Computed values

crystal	symmetry	method	result
ZrAl3-type Pd3In	I4/mmm	r2SCAN	percent change in lattice parameter a per 1% change in volume 0.36; per cent change in c-axis length for a unit-cell volume change of 1 per cent 0.29
BaAg2GeSe4	I222	r2SCAN+rVV10	percent change in lattice parameter a per 1% change in volume -0.01; axial strain εb (%) at a volume strain of 1% 0.49; per cent change in c-axis length for a unit-cell volume change of 1 per cent 0.52